In<sub>2</sub>ScAl<sub>2</sub>N<sub>5</sub> (I-4m2) was studied in r2SCAN+rVV10, where its theoretical band gap equals 1.48 eV.

C4H4Cl2HgN2O (P21/c) was studied in HSE06+D3, where its lattice parameter along the a axis equals 10.39 angstrom, its unit-cell edge length b equals 4.321 angstrom, its unit cell dimension c equals 17.18 angstrom, its mass density equals 3.167 g/cm³, its mean nearest-neighbor separation equals 1.384 angstrom and its conventional unit cell angle β equals 90.41 °.

Within WC, Ti<sub>4</sub>Cu<sub>3</sub> (I4/mmm) is found to have a theoretical band gap of 0.00 eV.

Within CHGNet 0.3.0+D3(BJ) (machine-learned potential), Zn4AlGaO7 (P63/mmc) (+3% biaxial strain in the (0001) plane) is found to have a strain energy of 16.03 meV atom⁻¹ and a mean in-plane stress σ<sub>∥</sub> (positive = tensile) of 7.301 GPa.

Within r2SCAN+D3(BJ), 1T-ZrS<sub>2</sub> is found to have a V/N of 22.7 Å3/atom.

MgLi<sub>2</sub>SiSe<sub>4</sub> (I-42m) was studied in r2SCAN meta-GGA, where its harmonic mean of the directional hole effective masses equals 1.241 m₀.

Within DFT (PBEsol), ScInC<sub>3</sub>N<sub>6</sub> (Cm) is found to have a median energy of optical excitations of 5.558 eV.

Within PET-MAD-S 1.6+D3(BJ) (machine-learned potential), Lu2CCl2 (R-3m) is found to have a V/N of 20.0 Å3/atom.